Simulation summary

When unstrained KTaO3 (cubic perovskite, Pm-3m) is measured, the density is 7.022 g/cm³ (calculated from crystal structure). When KTaO3 (Pm-3m) (-1% biaxial strain in the (001) plane) is calculated with DFT-PBEsol, the D_calc is 7.150 g cm⁻³, the average distance from each atom to its closest neighbor is 2.142 Å, the distance from potassium to the closest atom in its first coordination shell is 2.790 Å, the longest K–X distance (X = first-shell neighbor) is 2.809 Å and the strain perpendicular to the (001) plane is 0.351 %.